We ran PBEsol+SOC on SnPtMg (space group F-43m, no. 216) (remark: without LO-TO splitting) and found that its highest Γ-point phonon frequency is 244 cm-1.

We ran PET-OMat-S (machine-learned potential) on CdInBiTe (space group R3m) (remark: without LO-TO splitting) and found that its highest Γ-point phonon frequency is 140 cm-1.